Calculations on BaSn3 (P6_3/mmc, #194) with PBE+D3(BJ) yield an electronic density of states near the Fermi level (within about 0.2 eV) of 0.423 states/eV per atom.